DFT results

ZrO2, polar orthorhombic phase (Pca21), (101) film, biaxial in-plane strain of 0% by r2SCAN+rVV10 → Zr effective coordination number 6.8, average bond length lav of Zr 2.147 angstrom, O effective coordination number 3.4, average bond length lav of O 2.145 angstrom